Computed values

| crystal | space group | case | theory | result |
|---|---|---|---|---|
| LiAg2InCl6 | #146 | fixed LiAg2BiCl6 cell | r2SCAN | ⟨dNN⟩ 2.513 Å; mean bond length between the In site and its 6 nearest neighbours 2.555 Å |
| V2W2C3 | C2/m | on the lattice of V2Cr2C3 | r2SCAN | ⟨dNN⟩ 1.938 Å; mean bond length between the W site and its 4 nearest neighbours 2.064 Å |
| KZnAs | P63/mmc | on the lattice of RbZnAs | HSE06 | ⟨dNN⟩ 2.872 Å; mean bond length between the K site and its 12 nearest neighbours 3.695 Å |
| Ag2CdGeSe3Te | Cm | +1% uniaxial strain along [100], other dimensions held | HSE06 | ⟨dNN⟩ 2.522 Å; minimum distance from Ag to its nearest neighbors 2.660 Å; longest Ag–neighbour distance in the first coordination sphere 2.784 Å |
| HfZrSeO5 | #6 | uniaxial strain ∥ [010]: -1.5%, transverse dimensions constant | HSE06+D3 | ⟨dNN⟩ 1.906 Å; minimum distance from Hf to its nearest neighbors 2.126 Å; longest Hf–neighbour distance in the first coordination sphere 2.192 Å |
| Cr7Ir | #123 | fixed Co7Ir cell | PBEsol | ⟨dNN⟩ 2.422 Å; mean first-shell distance at the Cr site 2.529 Å |
| CdClI | #11 | uniaxial strain ∥ [001]: +3.6%, transverse dimensions constant | HSE06+D3 | ⟨dNN⟩ 2.792 Å; minimum distance from Cd to its nearest neighbors 2.697 Å; longest Cd–neighbour distance in the first coordination sphere 2.987 Å |
| LaAgSb | #194 | fixed LaCuSb cell | r2SCAN | ⟨dNN⟩ 2.849 Å; mean bond length between the Ag site and its 7 nearest neighbours 2.913 Å |
| 2H-WSe2 | P63/mmc | +2.25% shear strain between [1-100] and [11-20] | r2SCAN+rVV10 | ⟨dNN⟩ 2.526 Å; minimum distance from W to its nearest neighbors 2.526 Å; longest W–neighbour distance in the first coordination sphere 2.543 Å |
| ZrAgSn | #189 | fixed ZrAgAl cell | r2SCAN | ⟨dNN⟩ 2.650 Å; mean bond length between the Sn site and its 12 nearest neighbours 2.982 Å |
| Ti2Fe2Rh2GaAl | #115 | +4.5% [100]/[001] shear strain | r2SCAN | ⟨dNN⟩ 2.503 Å; minimum distance from Rh to its nearest neighbors 2.513 Å; longest Rh–neighbour distance in the first coordination sphere 2.618 Å |
| IrCo | #221 | fixed IrAl cell | r2SCAN | ⟨dNN⟩ 2.592 Å; mean bond length between the Co site and its 8 nearest neighbours 2.592 Å |
| NaSrGeNbO6 | #216 | fixed NaSrSnNbO6 cell | HSE06 | ⟨dNN⟩ 2.149 Å; mean bond length between the Ge site and its 6 nearest neighbours 1.973 Å |
| Ti4CN | #65 | fixed Hf4CN cell | r2SCAN | ⟨dNN⟩ 2.216 Å; mean bond length between the Ti site and its 3 nearest neighbours 2.244 Å |
| Ag4CuCl5 | R3m | +2.4% biaxial strain in the (0001) plane, other dimensions held | HSE06 | ⟨dNN⟩ 2.562 Å; minimum distance from Cl to its nearest neighbors 2.363 Å; longest Cl–neighbour distance in the first coordination sphere 2.642 Å |
| TiCo2Al | #123 | fixed TiRu2Al cell | r2SCAN | ⟨dNN⟩ 2.616 Å; mean bond length between the Co site and its 8 nearest neighbours 2.622 Å |
| Zr2C3 | #63 | fixed Zr2B3 cell | r2SCAN | ⟨dNN⟩ 1.906 Å; mean first-shell distance at the C site 2.053 Å |
| CrSn2 | #180 | +1.5% equibiaxial strain in (0001), other strain components zero | PBEsol | ⟨dNN⟩ 2.898 Å; minimum distance from Sn to its nearest neighbors 2.898 Å; longest Sn–neighbour distance in the first coordination sphere 3.167 Å |
| MoAu4 | C2/m | on the lattice of CrAu4 | PBEsol | ⟨dNN⟩ 2.796 Å; mean bond length between the Mo site and its 12 nearest neighbours 2.842 Å |
| rubidium niobate | #160 | fixed KNbO3 cell | HSE06 | ⟨dNN⟩ 2.053 Å; mean bond length between the Rb site and its 12 nearest neighbours 2.842 Å |
| VAu4 | #12 | +3.6% [010]/[100] shear strain | r2SCAN | ⟨dNN⟩ 2.797 Å; minimum distance from Au to its nearest neighbors 2.797 Å; longest Au–neighbour distance in the first coordination sphere 3.021 Å |
| magnesium titanium trioxide | #63 | fixed MgSiO3 cell | r2SCAN | ⟨dNN⟩ 1.892 Å; mean bond length between the Ti site and its 6 nearest neighbours 1.885 Å |
| K2Sn4SeS7 | P1 | +3% biaxial strain in the (010) plane, other dimensions held | HSE06 | ⟨dNN⟩ 2.529 Å; minimum distance from K to its nearest neighbors 3.263 Å; longest K–neighbour distance in the first coordination sphere 4.129 Å |
| Sc3GaAl3N7 | R3m | +2% uniaxial strain along [1-100], other dimensions held | r2SCAN | ⟨dNN⟩ 2.122 Å; minimum distance from Al to its nearest neighbors 2.087 Å; longest Al–neighbour distance in the first coordination sphere 2.141 Å |